DFT-PBE predicts that RbGaCuN2 in #115 (uniaxial [001] strain of +2%) has a density of states within about 0.2 eV of the Fermi energy of 0.799 states/eV per atom, a total energy per atom referenced to zero strain of 1.998 meV atom⁻¹ and a uniaxial tensile stress (negative in compression) of 1.279 GPa. DFT-r2SCAN gives Cu5NiSn2 in #25 (uniaxial [001] strain of -1.2%) a density of states within about 0.2 eV of the Fermi energy of 0.333 states/eV per atom and a uniaxial tensile stress (negative in compression) of -1.087 GPa.